Relaxed structures from a DFT study of amorphous Ru36Al54C10; melt-quenched

They can include metastable forms, forms that only their symmetry keeps from distorting, and reference structures, such as a clean host or a free molecule. Many lattices were held, and may come from another functional. Learned potentials proposed many of the starting structures, and made any amorphous part.

A cell of the glass (76 Al, 14 C and 50 Ru atoms), relaxed in PBEsol with its volume free:
140
Lattice="12.445 0 0 0 12.445 0 0 0 12.445" pbc="T T T"
Al 6.374 2.565 0.104
Ru 11.534 1.227 0.181
Al 2.381 4.665 0.181
Ru 6.879 10.277 0.217
Al 9.174 2.195 0.294
Ru 0.384 10.79 0.4
Al 11.727 3.639 0.52
Al 4.986 6.361 0.546
Ru 5.058 0.221 0.812
C 4.918 10.779 0.882
Ru 7.469 5.745 1.049
Al 11.93 8.504 1.005
Ru 4.301 8.965 0.972
Al 3.209 1.979 1.056
Ru 0.265 5.882 1.238
C 9.886 8.561 1.193
Al 2.441 7.298 1.264
Al 7.499 0.153 1.449
Ru 4.658 4.027 1.363
Al 2.735 10.924 1.409
Al 10.769 11.712 1.437
Al 1.033 0.482 1.681
Al 9.916 6.613 1.688
Al 6.562 8.057 1.764
Al 8.717 10.093 1.948
Ru 1.06 2.972 2.194
Ru 7.428 2.522 2.33
Al 9.025 4.331 2.424
Al 5.96 10.552 2.637
Al 2.493 5.084 2.693
Al 11.261 1.704 2.751
Al 0.34 10.622 2.873
Al 5.019 2.099 3
Ru 3.265 0.294 3.072
Al 6.42 4.821 3.08
Ru 4.601 6.617 3.114
Ru 10.138 8.58 3.319
Al 3.515 8.991 3.332
Al 12.286 6.981 3.406
Al 11.993 4.297 3.572
Ru 6.398 0.174 3.819
Al 8.8 0.846 3.753
Ru 7.545 7.138 3.813
Ru 10.536 11.346 3.89
Al 2.561 2.452 4.222
Ru 10.023 5.812 4.242
Ru 0.821 0.553 4.334
C 11.532 9.552 4.406
Ru 9.647 3.092 4.454
C 3.034 6.381 4.465
C 5.826 7.75 4.527
C 0.468 9.236 4.553
Al 8.275 10.955 4.697
Al 4.425 4.646 4.768
C 9.277 7.592 4.767
Ru 2.092 10.52 4.76
Al 4.48 11.358 4.844
Al 6.847 2.544 4.868
C 2.756 0.161 4.978
Ru 1.872 4.695 5.013
Ru 6.252 9.678 5.001
Ru 1.535 7.664 5.089
Al 10.986 1.082 5.299
Al 7.748 5.173 5.514
Ru 4.115 8.012 5.51
C 10.441 4.464 5.607
Ru 11.146 7.761 5.649
Ru 4.392 1.393 5.695
Al 12.354 11.212 5.724
Al 0.67 2.586 6.154
Al 12.386 5.645 6.17
Al 7.746 7.932 6.216
Al 6.572 12.293 6.285
Al 10.208 9.8 6.356
Al 8.914 1.961 6.557
Ru 5.87 4.013 6.658
Ru 9.561 12.042 6.832
Al 3.408 3.564 6.931
Al 2.698 6.279 6.861
Al 5.4 6.491 6.948
Al 2.301 12.348 6.951
Al 9.883 6.109 7.058
Al 2.329 9.269 7.05
Ru 10.889 3.463 7.199
Al 4.988 10.011 7.2
C 11.333 11.176 7.415
Ru 12.118 0.642 7.54
Al 7.721 10.218 7.466
C 3.67 1.589 7.593
Al 6.699 2.064 7.819
Ru 1.236 4.317 7.907
Ru 7.628 6.069 7.868
Al 12.152 7.968 7.856
Ru 4.92 0.153 8.247
Ru 9.4 8.461 8.283
Al 0.556 10.806 8.566
Al 8.909 3.935 8.666
Ru 7.695 12.417 8.663
Ru 4.098 5.504 8.835
Ru 2.251 1.338 9.036
Al 9.929 1.311 9.036
Al 11.493 5.124 9.023
Al 6.86 8.064 8.987
Ru 4.715 2.672 9.091
Al 3.996 8.259 9.107
Ru 3.09 10.902 9.078
Al 6.434 4.417 9.17
Ru 10.457 11.09 9.249
Al 12.443 2.585 9.252
Al 1.68 6.267 9.271
Ru 1.478 8.64 9.389
Ru 5.921 10.271 9.513
C 6.049 1.028 9.637
C 1.636 12.052 9.827
Al 2.599 3.719 9.868
Al 8.957 6.513 9.882
C 10.168 9.127 9.997
Ru 11.282 7.377 10.137
Al 8.245 10.116 10.195
Ru 7.567 2.281 10.329
Al 12.249 12.398 10.616
Ru 10.397 3.323 10.656
Ru 6.542 6.282 10.797
Al 12.139 9.634 10.753
Ru 0.576 4.69 10.901
Al 4.309 1.27 10.984
Al 4.818 4.419 11.23
Ru 3.37 6.939 11.19
Al 6.803 12.36 11.16
Al 5.574 8.483 11.275
Al 4.426 11.022 11.305
Al 9.634 12.32 11.42
Al 8.2 4.447 11.479
Al 0.855 7.108 11.568
Al 2.315 9.466 11.595
Ru 2.313 0.006 11.665
Al 1.177 2.261 11.686
Al 10.776 5.647 11.767
Ru 9.963 9.777 11.98
Al 8.29 7.835 12.24

A cell of the glass (76 Al, 14 C and 50 Ru atoms), relaxed in PBEsol with its volume free:
140
Lattice="12.4732 0 0 0 12.4732 0 0 0 12.4732" pbc="T T T"
Ru 12.256 4.566 0.032
C 12.023 0.647 0.3
Ru 2.566 5.222 0.261
Ru 10.131 0.551 0.443
Ru 5.856 5.768 0.362
Al 9.859 3.005 0.659
Al 6.966 3.072 0.67
Al 4.547 3.638 0.792
Ru 10.125 7.168 0.815
Ru 0.839 10.819 1.014
Al 8.406 5.354 1.161
Al 6.007 8.35 1.18
Al 3.617 10.067 1.258
Ru 6.144 10.9 1.261
Al 12.109 8.701 1.4
C 2.426 0.048 1.504
Al 7.383 0.656 1.542
Al 8.89 9.308 1.487
Ru 2.835 2.056 1.604
Ru 2.19 8.148 1.575
Al 0.637 6.181 1.78
Al 10.935 11.112 1.757
Al 0.363 3.107 1.914
Al 4.649 0.307 2.035
Al 4.062 6.299 2.09
Ru 0.008 0.735 2.288
Al 10.722 4.817 2.336
C 1.69 11.921 2.541
Ru 7.702 7.161 2.674
Al 9.944 1.42 2.802
Ru 5.688 2.371 2.786
Ru 8.456 3.505 2.828
Al 6.33 4.954 2.822
Al 2.608 4.234 2.853
Ru 8.751 11.549 3.015
Al 10.267 7.445 3.207
Al 1.298 9.905 3.228
Al 7.043 9.676 3.329
Ru 4.437 9.407 3.484
Ru 0.208 7.561 3.828
C 4.937 3.762 3.88
Al 2.775 7.51 3.899
Ru 5.865 11.883 4.013
Al 7.611 1.4 4.135
Al 3.498 1.802 4.09
Al 5.709 7.256 4.222
Al 11.303 12.159 4.205
Ru 11.051 3.095 4.283
Al 0.092 5.136 4.414
C 4.103 11.056 4.429
Ru 1.263 2.829 4.504
Ru 4.043 5.295 4.537
Al 10.088 9.92 4.541
Al 1.429 12.438 4.498
Al 8.562 5.172 4.647
Al 8.365 7.875 4.95
Ru 6.467 3.493 5.154
C 2.317 4.35 5.297
Ru 0.056 10.286 5.33
Ru 9.678 0.996 5.51
Al 2.634 9.767 5.518
Al 7.99 11.455 5.497
Al 5.469 1.331 5.786
Al 11.147 7.667 5.777
Al 5.708 9.776 5.791
Ru 3.573 12.281 5.778
C 10.291 2.755 6.029
Al 1.599 6.758 5.963
Ru 4.157 7.791 6.054
Al 12.332 2.07 6.472
Ru 3.475 3.154 6.464
Al 10.841 4.71 6.581
Al 5.181 5.177 6.725
Al 11.267 11.961 6.821
Ru 0.963 4.417 6.912
Ru 9.079 6.493 6.878
Ru 8.275 9.357 6.919
Al 6.656 7.406 7.023
Al 7.708 1.345 7.068
Al 8.125 4.121 7.057
Al 1.497 11.797 7.213
Ru 6.155 11.756 7.232
Al 0.483 9.257 7.422
Al 3.88 10.644 7.75
Ru 5.916 2.97 7.802
C 9.806 10.107 7.845
Ru 10.04 2.19 7.951
Al 2.737 8.133 8.03
Al 2.968 5.303 8.143
Ru 10.706 8.376 8.144
Ru 9.089 11.872 8.054
Al 4.514 0.853 8.298
Al 1.846 2.366 8.373
Al 0.381 6.421 8.411
C 4 2.882 8.498
Ru 4.83 6.916 8.644
Al 6.357 9.59 8.677
C 9.773 6.748 8.78
Al 11.82 3.919 8.967
Al 6.542 5.135 9.018
Ru 0.204 0.467 9.115
Ru 9.349 4.906 9.152
Al 11.241 10.725 9.23
Ru 7.979 7.519 9.324
Al 7.803 2.629 9.432
Ru 1.889 10.152 9.355
C 11.291 1.826 9.535
Al 7.167 12.28 9.669
C 3.639 3.398 9.758
Al 0.088 8.599 9.899
Ru 4.841 11.424 9.924
Al 8.749 9.954 9.989
Al 2.563 0.015 10.092
Ru 1.647 4.411 10.086
Al 4.103 9.033 10.134
Al 10.004 0.293 10.333
Ru 2.228 7.153 10.306
Al 4.149 5.307 10.629
Ru 10.164 2.928 10.71
Al 10.215 7.896 10.679
Ru 5.642 3.338 10.807
Al 5.974 7.171 10.766
Al 0.158 2.522 11.145
Al 0.231 11.347 11.138
Al 7.795 4.634 11.192
Ru 6.546 9.543 11.283
Al 10.328 5.413 11.431
C 1.063 5.785 11.447
Al 5.573 0.943 11.509
Al 2.885 2.669 11.547
Ru 8.007 1.405 11.56
Al 1.725 9.186 11.799
Ru 12.342 7.261 11.872
Ru 10.681 10.036 11.885
C 5.25 10.924 11.856
Al 8.015 7.506 12.107
Ru 1.344 0.772 12.198
Al 3.79 7.42 12.297
Al 8.267 11.345 12.256
Ru 3.717 12.058 12.422

A cell of the glass (76 Al, 14 C and 50 Ru atoms), relaxed in PBEsol with its volume free:
140
Lattice="12.462 0 0 0 12.462 0 0 0 12.462" pbc="T T T"
Ru 10.343 6.216 0.104
Ru 6.458 3.49 0.424
Ru 5.38 8.104 0.402
Ru 2.541 7.582 0.517
Al 10.567 8.774 0.485
Al 0.051 11.534 0.572
Al 5.833 10.49 0.739
Al 12.058 2.227 0.865
Ru 0.374 4.808 0.895
Al 9.674 0.369 1.104
C 4.202 6.676 1.078
Ru 9.779 3.103 1.272
Al 8.522 10.155 1.291
Al 2.411 0.981 1.445
Ru 8.029 7.653 1.461
Al 0.91 9.088 1.615
C 0.475 0.702 1.666
Al 5.444 1.415 1.747
Al 4.361 3.894 1.764
Ru 4.034 11.697 2.036
Al 7.797 4.791 2.084
Al 7.856 2.017 2.324
Ru 5.642 6.117 2.329
Al 3.808 9.117 2.324
Ru 7.209 12.008 2.261
Ru 10.761 10.851 2.352
Al 1.948 3.762 2.542
Al 10.098 5.814 2.554
C 2.407 10.849 2.58
C 12.314 12.32 2.664
Al 0.454 6.325 2.842
Al 3.079 6.596 2.849
Al 11.688 3.885 2.99
Al 10.199 8.443 3.086
C 6.63 7.672 3.192
Al 6.244 9.767 3.262
Al 10.212 1.784 3.454
Ru 6.122 3.375 3.499
Ru 0.757 10.57 3.474
Ru 3.48 1.808 3.611
Al 0.955 1.549 3.913
Al 5.457 0.142 4.042
Ru 8.216 6.763 4.003
Al 9.089 11.746 3.963
Ru 8.914 3.806 4.075
Ru 3.688 4.602 4.2
Ru 4.755 7.903 4.273
Al 2.833 11.87 4.329
Ru 11.542 12.442 4.5
Al 0.073 8.303 4.555
Ru 11.41 5.702 4.744
Ru 7.537 1.305 4.801
Al 8.352 9.079 4.839
Al 6.135 5.493 4.905
Al 2.556 9.175 4.876
Ru 1.98 6.726 5.118
Ru 10.732 9.95 5.131
Ru 11.641 2.819 5.222
C 7.231 3.27 5.177
Al 1.189 4.266 5.175
Ru 7.079 11.043 5.271
Al 4.803 2.582 5.61
Al 10.197 7.567 5.667
Al 4.894 10.112 5.712
Al 9.759 0.899 6.018
C 7.739 4.243 6.047
C 2.974 4.984 5.955
Al 0.534 11.006 5.998
Al 2.712 0.981 6.248
Al 9.87 4.167 6.343
C 4.627 8.119 6.266
Ru 6.633 8.073 6.349
Al 8.206 6.215 6.44
Ru 4.405 6.217 6.578
Ru 2.85 10.935 6.738
Al 5.949 0.128 6.849
Al 12.399 1.208 6.865
Al 0.163 6.673 6.898
Al 9.012 10.714 6.888
Al 7.627 2.085 7.197
Al 2.296 8.18 7.325
Al 12.17 4.063 7.352
Ru 2.029 5.271 7.627
Al 11.208 9.039 7.581
Ru 11.186 11.651 7.608
Ru 10.384 6.299 7.813
Al 5.277 3.994 7.945
Al 6.615 10.104 7.946
Ru 4.263 1.609 7.97
Ru 10.283 2.242 7.983
Al 2.108 2.873 8.116
Ru 8.025 4.373 8.101
Ru 4.551 8.57 8.226
Al 6.477 6.476 8.359
Al 8.616 8.111 8.367
Ru 1.505 0.31 8.613
Al 0.963 10.282 8.585
Al 4.107 11.563 8.791
Al 9.228 0.263 8.944
Al 3.946 6.145 9.058
Ru 0.495 7.837 9.166
Ru 6.584 0.024 9.339
Al 10.117 4.275 9.353
Ru 8.924 10.366 9.421
Al 12.303 2.176 9.579
Al 8.014 2.47 9.67
Ru 0.239 4.711 9.651
Ru 3.427 3.912 10.009
C 7.035 10.558 9.962
Al 5.444 2.162 10.138
Al 11.826 12.091 10.057
Ru 6.25 4.595 10.223
Al 11.012 6.646 10.161
Al 2.792 8.673 10.183
Al 11.172 9.387 10.188
Al 2.804 1.521 10.252
Ru 8.458 6.436 10.307
Al 5.475 7.636 10.488
Ru 5.222 10.178 10.617
Al 2.11 11.531 10.697
Al 1.954 6.049 10.85
Ru 10.124 1.741 11.036
C 9.195 0.073 11.333
Al 7.699 8.855 11.397
C 4.919 3.803 11.502
C 12.214 5.569 11.511
Ru 0.799 9.713 11.571
Al 4.977 12.416 11.621
Al 11.257 3.866 11.653
Al 8.601 4.145 11.663
Ru 7.635 11.415 11.678
Ru 4.313 5.669 11.861
Ru 10.386 11.038 11.867
Al 7.523 1.401 12.085
Al 2.008 3.565 12.081
C 8.639 7.092 12.128
Ru 4.01 2.122 12.307
Al 6.772 6.063 12.303
Al 0.153 7.351 12.272
Al 3.285 10.005 12.454
